Computed values

With GGA-PBEsol, we obtain for Mg3ZnSn2O8 in P-3m1 a CBM effective mass of 0.27 m_0.
Calculations on InAl2P2Sb in Cm with LAK (remark: doubtful) yield a CBM effective mass of 0.38 m_0.